- BaAu₄Bi₄ [P4₂/nmc]: r2SCAN+rVV10 imaginary part of the interband dielectric function at 0.5 eV 37, imaginary part of the interband dielectric function at 0.75 eV 45, imaginary part of the interband dielectric function at 1 eV 38, imaginary part of the interband dielectric function at 1.25 eV 30, imaginary part of the interband dielectric function at 1.5 eV 34, imaginary part of the interband dielectric function at 2 eV 28
- Pa₂ZnSi₃ [P-6m2]: r2SCAN average Pa Bader charge 1.52 e, average Zn Bader charge -0.54 e, average Si Bader charge -0.84 e
- BiAuO₃ [Pbcm]: r2SCAN dE_g/dP 2.3 meV/GPa, calculated slope of E_g versus the natural logarithm of volume -0.18 eV, calculated derivative of the smallest direct gap with respect to ln V 0.79 eV, bulk modulus B 78.2 GPa
- C3H14AgClN6OS3 [P-1]: HSE06 calculated minimum direct band gap 4.12 eV, calculated band gap in the presence of spin-orbit coupling 4.10 eV
- BaSrAg2O4 [I4/mmm]: r2SCAN reflectivity for light of wavelength 450 nm 14 %, reflectivity for light of wavelength 550 nm 24 %, reflectivity for light of wavelength 633 nm 43 %, reflectivity for light of wavelength 650 nm 46 %
- Ti2V3Ru [R-3m]: r2SCAN nearest-neighbour V–Ru distance 2.49 Å, nearest-neighbour Ti–V distance 2.91 Å
- Cu₃Ni₂RhO₆ [C2/m]: r2SCAN+U average Cu Bader charge 0.65 e, average Ni Bader charge 1.38 e, average Rh Bader charge 1.61 e, average O Bader charge -1.05 e
- SrMg₃Ga₂ [Immm]: r2SCAN unscreened plasma frequency 3.63 eV, v_F,rms 6.25 ×10⁵ m/s, ρ_0λ product 24.6 ×10⁻¹⁶ Ω m², ħω_p,min 2.80 eV, maximum Drude plasma frequency 4.16 eV, product of bulk resistivity and mean free path (ρ_0λ) along the optimal axis 18.1 ×10⁻¹⁶ Ω m²
- Cd₂BeBr₆ [C2/c]: r2SCAN+rVV10 formation energy -1.01 eV per atom
- BaSn(OH)6 [P21/c]: r2SCAN average Ba Bader charge 1.68 e, average Sn Bader charge 2.59 e, average O Bader charge -1.30 e, average H Bader charge 0.59 e
- Gd₂Ge₂O₇ [P4₁2₁2]: r2SCAN electron effective mass in the ab plane 0.56 mₑ, electron effective mass m_e* along the c direction 0.40 mₑ
- C₇H₆N₆O₂ [P-1]: r2SCAN+rVV10 B/G 3.03, longitudinal elastic wave velocity (v_l) 3.95 km/s, v_t 1.89 km/s, Debye sound velocity v_D 2.13 km/s, Debye characteristic temperature 296 K, amorphous limit of the lattice thermal conductivity 0.94 W/m·K
- ZrCoAl₅ [P4/mmm]: r2SCAN calculated band-gap energy 0.00 eV
- ordered IrGa₀.₂Al₀.₈ [P4/mmm]: r2SCAN DOS(E_F) (with SOC) 0.20 per eV per atom
- W₂AlB₂ [P4/mbm]: r2SCAN formation energy -0.34 eV per atom
- BaLa₅S₆ [C2/m]: r2SCAN+rVV10 K_0 80 GPa